Simulation summary

Zr3HfO8 (space group Amm2)
functional: PBEsol
theoretical largest eigenvalue gap in the neighborhood of the Fermi level: 4.125 eV
theoretical gap between the highest occupied and lowest unoccupied levels: 4.125 eV